- orthorhombic silicon(IV) sulfide, Ir-on-Si substitution (Ir$_{Si}$), 1 in 16: HSEsol (remark: doubtful) calculated largest spacing between adjacent energy levels near the Fermi level 1.401 eV
- Ag$_2$HgSnS$_2$Te$_2$ [C2], In-on-Hg substitution (In$_{Hg}$), 1 in 4: HSE06 calculated largest spacing between adjacent energy levels near the Fermi level 0.418 eV, calculated electronic gap between occupied and empty levels 0.000 eV